1. (401) Ti5Al2 surface (C2/m): r2SCAN work function 4.0 eV
2. HoGa3 (P6_3/mmc): r2SCAN (remark: 4f moments left out) magnetic moment per atom 0.0 Bohr magnetons per atom